Computed values

r2SCAN+SOC run on BaScAuSe3 [P21/m], (010) surface, 4.1 Å film finished: valence band maximum below the vacuum level = 5.48 eV
Stillinger-Weber (force field) run on Cd6Zn4Se2TeS7 [Pm, no. 6] finished: cell volume per atom = 24.0 Å^3/atom
PBEsol run on manganese palladium phosphide (MnPdP) [P4/nmm, no. 129], neutral phosphorus vacancy defect (v_P), 24 atoms/cell finished: DOS near EF (about ±0.4 eV) = 0.575 states/eV per atom, spin polarisation in the vicinity of the Fermi level = -5.85 %, net spin magnetisation per cell = 16.88 μ_B, highest spin moment of any atom = 2.337 μ_B
r2SCAN run on Ni-Cu-Al compound Ni2CuAl3 [P21/m, no. 11], neutral antisite copper on the nickel sublattice (Cu_Ni) (site 1 of 2), 24 atoms/cell finished: DOS near EF (about ±0.4 eV) = 0.268 states/eV per atom
MACE-MPA-0 (machine-learned potential) run on Cd3HgSe2Te2 [Cmm2, no. 35], sulfur replacing tellurium (S_Te), 1 in every 8 substituted finished: substitution energy = -0.15 eV
HSEsol run on rubidium strontium antimonide (RbSrSb) [P4/nmm, no. 129], (1 0 0) surface plane, 8.4 Å thick film finished: electron affinity = 2.47 eV
PBEsol+DMFT run on titanium cobalt sulfide (Ti3CoS6) [R-3, no. 148] finished: largest long-lived d-shell local moment in the paramagnetic state = 0.933 μ_B, max. instantaneous d moment = 1.599 μ_B, quasiparticle mass enhancement = 2.212
PET-OMat-S (machine-learned potential) run on ZrCuGe [P4/nmm] finished: lowest optical phonon frequency at Γ (imaginary shown as negative) = 103.4 cm^-1